Computed values

| Formula | Space group | System | Method | Result | experiment |
|---|---|---|---|---|---|
| GeMnO4 | Pbcn | - | r²SCAN+rVV10 | net magnetization 0.00 Bohr magnetons per atom | - |
| Ir5Na2Si5Th2 | P4/mmm | - | r²SCAN+rVV10 | mass density 10.02 g cm⁻³; E_hull (compound itself excluded from the hull) 10 meV atom⁻¹; cohesive energy (E_coh) 6.43 eV per atom; electronic density of states at the Fermi level N(EF) 0.47 per eV per atom | - |
| Ag3Al5S9 | Cc | - | HSE06 | calculated electronic band gap 2.93 eV | - |
| Gd3H8Lu4O8Sc | P-4m2 | - | r²SCAN | mass density 8.00 g cm⁻³; E_hull (compound itself excluded from the hull) 26 meV atom⁻¹; cohesive energy (E_coh) 5.54 eV per atom | - |
| Pd7S2 | P-4m2 | no spin | r²SCAN | mass density 9.08 g cm⁻³; cohesive energy (E_coh) 3.98 eV per atom; electronic density of states at the Fermi level N(EF) 0.901 per eV per atom | - |
| Be2GdHg16LiSe20 | P-4 | - | HSEsol | net magnetization 0.17 Bohr magnetons per atom | - |
| NdSe2Tl | R-3m | - | r²SCAN | atomic volume 31.1 Å3/atom | - |
| BeSe2Zn | Pmc21 | - | r²SCAN | calculated smallest direct band-gap energy Eg,dir 2.81 eV | - |
| Al16CuPd6Sc6 | Fm-3m | - | r²SCAN | mass density 4.90 g cm⁻³; E_hull (compound itself excluded from the hull) 20 meV atom⁻¹; cohesive energy (E_coh) 4.50 eV per atom; electronic density of states at the Fermi level N(EF) 0.41 per eV per atom | - |
| BiCrO3 | R3c | - | r²SCAN | mass density 8.62 g cm⁻³; E_hull (compound itself excluded from the hull) 21 meV atom⁻¹; cohesive energy (E_coh) 4.70 eV per atom | BiCrO3 (perovskite, C2/c): density = 8.715 g/cm³ (from unit-cell volume) |
| tetragonal Al2S3 | - | (1 1 0) facet | r²SCAN+rVV10 | surface energy σ 0.53 J m-2 | - |
| BeCdP4Sn2 | I-4 | - | HSE06 with spin-orbit coupling where it matters, averaged at 300 K, over all directions | HSE06 mean hole effective mass mh* 0.42 m0 | - |
| I2Zr | P63/mmc | - | r²SCAN+rVV10 | ΔHf -1.02 eV per atom | I2Zr (phase not stated): formation enthalpy = -259.41 kJ/mol (298 K) |
| Hf4MnO14Rb3Rh2 | P-1 | - | r²SCAN | ΔHf -2.59 eV per atom | - |
| Cu3I2Se | Imm2 | - | r²SCAN | shear modulus 16 GPa; Young's modulus E 44 GPa | - |
| BiO6Y3 | Ia-3 | - | a fit to the RPA's screening (on r²SCAN's bands) | screening parameter 1.34 Å⁻¹ | - |